First-principles data

Al3GaN2P2 (P3m1, No. 156) by DFT-PBEsol => formation energy -0.5 eV/atom
Pb3Zn4Se3Te4 (R3m, No. 160) by PET-MAD-S 1.6 (machine-learned potential) => formation energy -0.5 eV/atom
SrGeSe2 (Pmc21, No. 26) by DFT-PBEsol => formation energy -1.1 eV/atom
NpLi3S4 (C2/c, No. 15) by DFT-PBEsol => formation energy -1.3 eV/atom
AlWNb2 (P4/mmm, No. 123) by PET-MAD-S 1.6 (machine-learned potential) => formation energy -0.1 eV/atom
HgAgF3 (Pm-3m, No. 221) by DFT-r2SCAN => formation energy -1.2 eV/atom
C10H2F2O2S2 (C2/c, No. 15) by SevenNet-0+D3(BJ) (machine-learned potential) => formation energy -0.3 eV/atom
SnTiSSe3 (Pm) by rVV10 => formation energy -0.7 eV/atom
Ru5NiSi6 (C2/m) by MACE-MPA-0 (machine-learned potential) => formation energy -0.5 eV/atom
Ir4WMoSi2 (P4/mmm, No. 123) by DFT-PBEsol => formation energy -0.4 eV/atom
hafnium triselenide (Cmcm, No. 63) by rev-vdW-DF2 => formation energy -1.0 eV/atom
ZnCu2GeSTe3 (Cm, No. 8) by DFT-HSE06 (remark: doubtful: it includes the strain energy of another functional's geometry) => formation energy -0.3 eV/atom
InPF6 (R-3, No. 148) by SevenNet-l3i5 (machine-learned potential) (remark: doubtful) => formation energy -2.5 eV/atom
Ag2SrBaP2 (P-3m1, No. 164) by RPA@r2SCAN => formation energy -0.8 eV/atom
Y6WSe12 (R-3) by r2SCAN+rVV10 (remark: doubtful: it includes the strain energy of another functional's geometry) => formation energy -1.7 eV/atom
Pb3GeS2SeTe (I4mm, No. 107) by DFT-r2SCAN => formation energy -0.5 eV/atom
TaK3SeTe3 (Cmc21, No. 36), Cm-ordered, unlike-pair fraction 39% by DFT-PBEsol => formation energy -0.8 eV/atom
NiCoSrP2 (F222, No. 22), F222 ordered phase by SCAN+rVV10 (remark: doubtful: it includes the strain energy of another functional's geometry) => formation energy -0.8 eV/atom
Hg4Mg4S7Se (P3m1, No. 156) by PET-OMat-S+D3(BJ) (machine-learned potential) => formation energy -0.8 eV/atom
PbZrO3 (Amm2) by SevenNet-l3i5 (machine-learned potential) => formation energy -2.4 eV/atom
Sc4CSeS2 (Cmme, No. 67) by DFT-HSE06 (remark: doubtful: it includes the strain energy of another functional's geometry) => formation energy -1.6 eV/atom
V2CO (P63/mmc, No. 194) by DFT-r2SCAN => formation energy -1.4 eV/atom
BiZr2N (P63/mmc, No. 194) by DFT-r2SCAN => formation energy -1.1 eV/atom
HfGe7N8O4 (Imm2) by AM05 (remark: doubtful: it includes the strain energy of another functional's geometry) => formation energy -0.5 eV/atom
SrLa2SnO6 (R3) by DFT-HSE06 => formation energy -2.9 eV/atom
Ca4BiSe2Cl (I4/mmm) by DFT-r2SCAN => formation energy -1.9 eV/atom
Ag7Ir (Fm-3m, No. 225) by DFT-r2SCAN => formation energy 0.2 eV/atom
Ag2HgSnS2Se2 (Cm) by TM => formation energy -0.2 eV/atom
Zr3TiTe8 (C2/m) by rev-vdW-DF2 => formation energy -0.8 eV/atom
Cr3Te4 (C2/m) by PET-OMat-S (machine-learned potential) => formation energy -0.2 eV/atom
Au2CdGeSe3Te (Cm) by optB88-vdW (remark: doubtful: it includes the strain energy of another functional's geometry) => formation energy 0.0 eV/atom
lanthanum scandate (Imma, No. 74) by WC (remark: doubtful: it includes the strain energy of another functional's geometry) => formation energy -3.7 eV/atom